Simulation summary

formula; space group; case; method; remark; result; expt.
ZnTaO3F; P-1; S on F's site; r2SCAN with HSE06 band edges; further charges may be stable; "0–0 transition energy for electron capture starting from charge state 0 3.26 eV; relaxation energy E_rel (electron capture, initial charge 0) 1.12 eV; average vibrational quantum for electron capture by a centre of charge 0 45 meV; lower bound on the Huang–Rhys factor S for electron capture in charge state 0 25.1; classical activation energy for non-radiative electron capture by a centre of charge 0 1.02 eV; emission maximum assuming radiative electron capture by a center of charge 0 2.14 eV"; -
hafnon (HfSiO4); -; P_{Si}-H_{i} complex; HSE06 hybrid DFT; some electrons of P_Si–H_i(-4) may be the host's own; "metastable (-3/-4) thermodynamic transition level above the valence band edge 6.04 eV; metastable (-3/-4) thermodynamic transition level below the conduction band edge 1.20 eV"; -
ZnO; -; Fe migration by the interstitial mechanism, wurtzite, charge +2, unpaired electrons: 4; RPA+ on HSE06's orbitals; this method missed its lab check; migration energy within the (0 0 1) plane 0.56 eV; -
HfSnSi2O7; #5; vanadium-on-Hf substitution; r2SCAN with HSE06 band edges; -; "no. of unpaired e⁻ (charge +1) 2; no. of unpaired e⁻ (charge 0) 1; no. of unpaired e⁻ (charge -1) 2; no. of unpaired e⁻ (charge -2) 3"; -
cubic spinel ZnGa2O4 (110) surface; -; top layer a half layer of O, then a half layer of Ga, a half layer of O and ZnGaO2, from the bulk band edges; HSE06 hybrid DFT; -; VBM depth below vacuum 8.5 eV; -
BaMgF4; #36; S_{F}, site 4a: 0 0.08 0.55; r2SCAN with HSE06 band edges; further charges may be stable; "no. of unpaired e⁻ (charge +3) 0.00; no. of unpaired e⁻ (charge +2) 1; no. of unpaired e⁻ (charge +1) 0.00; no. of unpaired e⁻ (charge 0) 1; no. of unpaired e⁻ (charge -1) 0.00"; -
In8As7P (100) surface; #216; top layer a half layer of In, then 4 As, from the bulk band edges; r2SCAN+rVV10; -; VBM depth below vacuum 4.8 eV; -
hexagonal BaVS3; P63/mmc; (10-10) surface, ending in BaS over 2 S; r2SCAN meta-GGA; -; electron work function 4.0 eV; -
CaRh2Sn2; P4/nmm; (001) surface, ending in Ca over Sn; r2SCAN meta-GGA; -; electron work function 2.5 eV; -
Cs2CoF6; Fm-3m; (331) surface, ending in 2 F over Cs; r2SCAN+U; -; surface energy 0.2 J/m2; -
Bi2Se2S; #62; V_{Bi}, Wyckoff 4c, x = 0.01, y = 0.25, z = 0.17, in the chemical potential limit that most favors the defect; r2SCAN+rVV10 with HSE06 band edges; -; defect formation energy at mid-gap 1.16 eV; -
tysonite LaF3 (10-10) surface; #165; top layer F, then LaF, F and F; r2SCAN meta-GGA; -; surface relaxation Δz of the outer F atoms (relative to the slab center, outward positive) 0.50 Å; -
HgCdTe2; #156; Nd_{Hg}; HSE06 hybrid DFT; 4f levels left out; "(+1/0) thermodynamic transition level above the valence band edge 0.61 eV; (+1/0) thermodynamic transition level below the conduction band edge 0.00 eV"; -
BaZnMnF6 (11-20) surface; #149; top layer F, then F and F, from the bulk band edges; r2SCAN+U; -; VBM depth below vacuum 5.9 eV; -
BaMn3(P2O7)2 (100) surface; #14; top layer a half layer of MnO2, then O, from the bulk band edges; r2SCAN+U; -; VBM depth below vacuum 7.0 eV; -
A15 W (110) surface; -; top layer W, then W; r2SCAN meta-GGA; -; "mean surface energy γ 3.79 J/m2; mean tensile surface stress τ (in-plane average) 3.5 N/m"; W (Im-3m): mean surface energy = 2.765 J/m²
Y5Ir3 (0001) surface; #193; top layer 2 Y, then Y3Ir3; r2SCAN meta-GGA; -; electron work function 2.6 eV; -
Td-WTe2; -; manganese dissolved at low concentration; r2SCAN+rVV10; it replaces W; "ΔH_sol at saturation 0.90 eV; relaxation volume ΔV_rel -0.1 Å³ per solute atom; impurity magnetic moment 2.7 μ_B"; -
Cu2GeS3; Imm2; dilute B solute on S's site; r2SCAN meta-GGA; -; "ΔH_sol at saturation 2.25 eV; relaxation volume ΔV_rel -12.1 Å³ per solute atom"; -
SrMg5P4 (10-10) surface; #164; top layer a half layer of SrMg, then Mg2P2; r2SCAN meta-GGA; -; "surface relaxation Δz of the outer Sr atoms (relative to the slab center, outward positive) -0.07 Å; surface relaxation Δz of the outer Mg atoms (relative to the slab center, outward positive) -0.83 Å"; -
LaPS4; #142; N_{S}, 32g (0.07, 0.0, 0.84); r2SCAN+rVV10 with HSE06 band edges; -; "0–0 transition energy for electron capture starting from charge state 0 2.63 eV; relaxation energy E_rel (electron capture, initial charge 0) 0.70 eV; average vibrational quantum for electron capture by a centre of charge 0 43 meV; lower bound on the Huang–Rhys factor S for electron capture in charge state 0 16.5; classical activation energy for non-radiative electron capture by a centre of charge 0 1.32 eV; emission maximum assuming radiative electron capture by a center of charge 0 1.93 eV"; -
LaHPo; P-6m2; La vacancy; HSE06 hybrid DFT; further charges may be stable; "(+2/+1) thermodynamic transition level above the valence band edge 0.12 eV; (+2/+1) thermodynamic transition level below the conduction band edge 2.11 eV; (+1/-1) thermodynamic transition level above the valence band edge 0.47 eV; (+1/-1) thermodynamic transition level below the conduction band edge 1.76 eV; (-1/-3) thermodynamic transition level above the valence band edge 1.77 eV; (-1/-3) thermodynamic transition level below the conduction band edge 0.47 eV"; -
AgZnPO4; P21/c; Ag and Zn on each other's sites, charge: 0; r2SCAN meta-GGA; -; total energy change on exchanging the positions of two nearby atoms 1.33 eV; -
zircon-type YVO4; -; Vac_{V}, under the most favorable growth conditions for the defect; r2SCAN with HSE06 band edges; further charges may be stable; "E_form at the VBM (q = -3) 16.75 eV; E_form at the VBM (q = -4) 20.95 eV; E_form at the VBM (q = -5) 24.84 eV"; -